Q: What does r2SCAN meta-GGA give for Ti5Zr (P-62m) (on the lattice of Ti5Ta)?
A: The average nearest-neighbor distance ⟨d<sub>NN</sub>⟩ is 2.873 angstrom and the average distance from the Zr site to its 12 nearest neighbors is 2.940 angstrom.

Q: What does r2SCAN meta-GGA give for trigonal CZr<sub>2</sub> (P-3m1, No. 164) (on the lattice of Nb2C)?
A: The average nearest-neighbor distance ⟨d<sub>NN</sub>⟩ is 2.210 angstrom and the average distance from the Zr site to its 3 nearest neighbors is 2.210 angstrom.